Simulation summary

r2SCAN predicts that the (331) facet of ceria (CeO2) (terminated by O over Ce) has a surface formation energy of 1.09 J/m². Measurements on CeO2 (Fm-3m) find a mean surface energy of 1.16 J/m² (surface enthalpy, anhydrous surface, averaged over facets, calorimetry on nanoparticles).

r2SCAN gives the (0001) facet of BaCu2Si (barium copper silicide) [R-3m] (terminated by half a plane of Ba over Cu) a surface formation energy of 0.78 J/m².

r2SCAN gives the (10-14) surface of TmFe2O4 [R-3m] (ending in O over FeO) a surface formation energy of 1.13 J/m².

r2SCAN predicts that a (112)-oriented Sr3AlHO4 surface [I4/mcm] (terminated by half a plane of Sr4O2 over 2 O) has a surface formation energy of 0.97 J/m².

r2SCAN predicts that the (011) facet of Cr-Sn compound CrSn2 [Fddd] (terminated by Sn over Cr) has a surface formation energy of 0.61 J/m².

r2SCAN gives the (001) facet of Fe-Al compound FeAl3 [P42/mnm] (terminated by Al over FeAl) a surface formation energy of 2.29 J/m².

r2SCAN predicts that a (20-1)-oriented X2-Lu2SiO5 surface [C2/c] (terminated by O over O) has a surface formation energy of 1.20 J/m².

r2SCAN predicts that the (01-12) facet of Co-Ga compound CoGa4 [R-3m] (terminated by 2 Ga over Co) has a surface formation energy of 1.16 J/m².

r2SCAN predicts that the (041) facet of Ru5Si3 (ruthenium silicide) [Pbam] (terminated by Ru2Si over RuSi) has a surface formation energy of 2.18 J/m².

r²SCAN+rVV10 predicts that a (010)-oriented Ba2Bi2O2Se3 surface [C2/m] (terminated by Se (out of Ba2Bi2O2Se3) over Ba2Bi2O2Se2 (out of Ba2Bi2O2Se3) and Ba2Bi2O2Se3) has a surface formation energy of 0.69 J/m².

r2SCAN gives the (010) surface of Bi2Ga4O9 [Pbam] (ending in Bi (out of BiGa) over 2 O, Ga (out of BiGa), O, O, Ga2O, O, O, BiGa, 2 O, 2 O, BiGa and O) a surface formation energy of 0.77 J/m².

r2SCAN predicts that the (110) surface of LaPt4In [F-43m] (ending in half a plane of Pt over LaPt2In) has a surface formation energy of 1.19 J/m².